Simulation summary

| Crystal | Space group | Case | Theory | Remark | Result |
|---|---|---|---|---|---|
| the reaction RuOF4* + Si* → RuOF3* + SiF* on Ru(0001) precovered with 11.8 Si per nm² | - | 1.02 nm² cell | rev-vdW-DF2 | this method missed its lab check on clean surfaces' barriers; the surface itself rearranges; an adsorbed state may be short-lived; it may split as it lands; the layer has a lower arrangement that the search missed; the barrier may be too high, as the path starts above the reactants' lowest state; the layer rearranges into a higher form than its reference, and a lower one may exist; only an estimate, as no saddle converged | transition-state energy relative to the separately adsorbed reactants 1.60 eV |
| V_O+F near the SiO2/4H-SiC polar-face interfaces | - | depth 2.6 Å in a-SiO2 from interface 1, on Si-face 4H-SiC (0001) | TASK | one site in one model; the passivant doesn't stay bonded at the defect; a nearby site is lower; a lower state of another sort isn't counted; the same calculation in HSE06 missed its lab check | ε(+1/0) − E_VBM, 4H-SiC 1.36 eV; ε(0/-1) − E_VBM, 4H-SiC 2.18 eV |
| zinc-blende GaAs | F-43m | O on As's site next to Si on Ga's site, charge -1, spin 1/2, about Cs symmetry, nucleus: As with 4 Ga at 2.44 to 2.68 Å, 2.68 Å from the atom with the most spin, mean of 2 alike | r²SCAN on HSE06 geometries | this charge is never the stable one | quadrupole coupling constant e²qQ/h of ⁷⁵As -26.8 MHz; local spin population from Voronoi analysis 0.053 electrons |
| pristine Mo(110) | - | band of the C-O stretch of O bonded to C and two Mo (the lower in wavenumber of 2 such; one mode per cell) at the reacting site after the step W(CO)6 → W(CO)5* + CO*, simulation cell of 1.1 nm² | DFT-PBEsol | such values missed their lab check in r2SCAN+rVV10; the product may have lower forms | band position (harmonic approximation) 1078 cm-1 |